Compound	Case	Theory	Remark	Result
pair of neutral Lu and W atoms in vacuum	lowest state found, referenced to the free atoms	scalar-relativistic ωB97M-V	not checked against measurements; lacks spin-orbit coupling, which matters here	E$_{int}$ at R = 1.1 Å 154.6 eV; E$_{int}$ at R = 1.2 Å 94.66 eV; E$_{int}$ at R = 1.3 Å 58.43 eV; E$_{int}$ at R = 1.4 Å 35.63 eV; E$_{int}$ at R = 1.5 Å 21.41 eV; E$_{int}$ at R = 1.6 Å 12.70 eV
NH$_2$/NH-terminated amorphous Si$_3$N$_4$ (4.3 NH$_2$/nm², 4.3 NH/nm²)	reaction [C4H7O2]* + Ru(tmm)(CO)3 → [C4H7O2]Ru(tmm)(CO)2* + CO (Ru(tmm)(CO)3 = tricarbonyl(trimethylenemethane)ruthenium) at a full inhibitor layer of butanoic acid (bound by nPrCOOH + NH2* → C4H7O2* + NH3; 4.3 per nm²), surface cell area 1.16 nm²	r²SCAN+rVV10	one patch of a glass that a learned potential made; the slab has a lower form	QTAIM charge of the reacting O atom at the transition state -1.23 e; QTAIM charge of the reacting Ru atom at the transition state 0.88 e; QTAIM charge of the reacting C atom at the transition state 1.18 e